BaIn2P2 [No. 194] was studied in HSE06@PBE, where its computed band gap equals 0.7 eV. Within PBEsol+D3(BJ), Cs2Zn2Cl3Br3 [No. 187] is found to have a computed band gap of 3.7 eV. SnGeO2 [No. 36] was studied in vdW-DF-cx, where its computed band gap equals 1.3 eV. Within HSE03, a 2D sheet of CuAlI4 (ε_biax = -0.5% in plane) is found to have a computed band gap of 1.4 eV. Sn3S2Se [I4/mmm] was studied in WC, where its computed band gap equals 0.0 eV. CuCoAl2 [Fm-3m] was studied in SCAN, where its computed band gap equals 0.0 eV. Within revPBE, OsAgS3 [No. 161] (biaxially strained by -2% in the (0001) plane) is found to have a computed band gap of 0.0 eV. Within r²SCAN, Sc3In2AlN6 [P3m1] is found to have a computed band gap of 1.9 eV. SnC2O6 [No. 21] was studied in HSE06@PBE, where its computed band gap equals 4.3 eV. WCrS2Se2 [No. 156] (-3% (0001) biaxial strain, out-of-plane dimension fixed) was studied in HSE, where its computed band gap equals 1.0 eV. PdNiGe2 [No. 26] (biaxially strained by -1.5% in the (001) plane) was studied in GGA-PBEsol, where its computed band gap equals 0.0 eV. Au3CuSn4 [No. 10] was studied in rSCAN, where its computed band gap equals 0.0 eV. YSc2Al2N5 [R3m] (at 1.5 GPa) was studied in MS2, where its computed band gap equals 0.6 eV. HgGa2S4 [No. 82] (pressure: 2 GPa) was studied in GLLB-SC, where its computed band gap equals 3.0 eV. As measured, HgGa2S4 (I-4) at ambient pressure has a band gap of 2.84 eV (single crystal, photoelectric measurements). zinc-blende AlAs (biaxially strained by -1.6% in the (110) plane) was studied in GW (G0W0@PBEsol), where its computed band gap equals 1.8 eV. As measured, unstrained AlAs (zincblende, F-43m) has a band gap of 2.15 eV (300 K, indirect, excitonic gap, photoluminescence). Within rVV10, SnPtSe4 [No. 164] (biaxially strained by -0.5% in the (0001) plane) is found to have a computed band gap of 0.0 eV.